First-principles data

compound & space group & system & functional & remark & result \\
\hline
trigonal Sc2Hf3N4(10-11) surface & P-3m1 & 10.8 Å thick film & BEEF-vdW & doubtful: it includes the strain energy of another functional's geometry & specific surface energy 2.2 J m-2 \\
HgCoC4N4Se4 & I-4 & - & DFT (PBEsol) & - & calculated largest gap near E_F 0.862 eV; calculated HOMO-LUMO gap 0.862 eV \\
hexagonal Hf3Zr3CoIn2 & P-62m & - & DFT (PBEsol) & - & V/N 20 Å³ per atom \\
Pt4Si & P4/nmm & - & DFT (PBEsol) & - & V/N 15 Å³ per atom \\
tetragonal Tl2ZnSiTe4(100) surface & I-42m & 8.3 Å thick film & HSE06 hybrid DFT & - & calculated VBM–CBM gap 1.3 eV \\
YScCSe & P63mc & - & HSE06 hybrid DFT & - & density of states within about 0.4 eV of the Fermi energy 0.021 states/eV per atom \\
Sn2Ge5Se3Te4 & P1 & neutral Sn vacancy (next to 2 Se and 4 Te), 28-atom cell, from the pure elements & r2SCAN meta-GGA & - & formation energy E_f 0.8 eV \\
tetragonal Sc2PdAu(110) surface & P4/mmm & 9.4 Å thick film & r2SCAN meta-GGA & - & E_vac − E_F 3.5 eV \\
orthorhombic CoCuCrS4 & P222 & - & optPBE-vdW & - & net magnetic moment μ 0.3 Bohr magnetons per atom \\
triclinic W2Mo8AlNi & P-1 & - & r2SCAN meta-GGA & - & B_0 251 GPa \\
Ti2NbWCu2 & P4mm & - & r2SCAN+D3(BJ) & - & V/N 15 Å³ per atom \\
cubic ZrTa6W & Pm-3 & - & SCAN+rVV10 & - & calculated VBM–CBM gap 0.0 eV \\
tetragonal Hf5MnRh4(110) surface & P4/mmm & 9.0 Å thick film & r2SCAN meta-GGA & - & near-E_F spin polarization 1.34 %; largest local magnetic moment (spin contribution) 3.599 μ_B \\
tetragonal MoCo8 & I4/mmm & - & r2SCAN meta-GGA & - & density of states within about 0.2 eV of the Fermi energy 1.003 states/eV per atom; near-E_F spin polarization -15.23 %; largest local magnetic moment (spin contribution) 1.810 μ_B \\
TaIr & P4/mmm & (110) surface, 8.1 Å film & r2SCAN meta-GGA & - & E_vac − E_F 4.7 eV \\
hexagonal Ti4SiC2Sb(11-20) surface & P-6m2 & 4.7 Å thick film & optPBE-vdW & doubtful: it includes the strain energy of another functional's geometry & specific surface energy 2.0 J m-2 \\